Ni₃Cu₃Al₂ (No. 166), (112̄0)-oriented surface, thickness t = 10.2 Å by r²SCAN+rVV10 => density of states within about 0.2 eV of the Fermi level 0.533 states/eV per atom
Au3CuSn4 (C2/m), (100) surface, 10.8 Å film by revPBE+D3(BJ) => density of states within about 0.2 eV of the Fermi level 0.462 states/eV per atom
VNbC₂ (No. 166), (101̄0)-oriented surface, thickness t = 3.6 Å by DFT (PBEsol) => density of states within about 0.2 eV of the Fermi level 0.570 states/eV per atom
heideite (FeTi₂S₄), (0 0 1)-oriented surface, thickness t = 5.3 Å by DFT (PBE) => density of states within about 0.2 eV of the Fermi level 0.925 states/eV per atom, spin polarisation near the Fermi level -40.86 %, largest spin moment on one atom 2.873 μB
AgCdSb (No. 216), (1 1 0)-oriented surface, thickness t = 9.3 Å by DFT (PBEsol) => density of states within about 0.2 eV of the Fermi level 0.298 states/eV per atom
RuFe₂Ni₃ (No. 123), (1 1 0)-oriented surface, thickness t = 3.5 Å by DFT (PBEsol) => density of states within about 0.2 eV of the Fermi level 1.286 states/eV per atom, spin polarisation near the Fermi level -38.31 %, largest spin moment on one atom 2.892 μB
FeTeS (No. 14), (0 1 0)-oriented surface, thickness t = 8.9 Å by DFT (LDA) (remark: doubtful) => density of states within about 0.2 eV of the Fermi level 0.724 states/eV per atom
LiNiP, thin (100)-oriented layer, thickness: approx. 8 Å, indexing: ordered cell, substitution: Ag for outermost Li by DFT (PBE) => density of states within about 0.2 eV of the Fermi level 0.678 states/eV per atom
ZrSnSe₂Te₂ (No. 10), ultrathin sheet, 2-layer by DFT (LDA) (remark: doubtful) => density of states within about 0.2 eV of the Fermi level 0.341 states/eV per atom
B2 ScAg (Pm-3m), (110) surface, 7.2 Å film by DFT (PBE) => density of states within about 0.2 eV of the Fermi level 1.173 states/eV per atom
Si₃CGe₂ (No. 156), (112̄0)-oriented surface, thickness t = 9.1 Å by DFT (PBE) (remark: doubtful) => density of states within about 0.2 eV of the Fermi level 0.157 states/eV per atom
body-centered cubic tantalum metal, (1 1 0)-oriented surface, thickness t = 11.6 Å by DFT (LDA) => density of states within about 0.2 eV of the Fermi level 1.348 states/eV per atom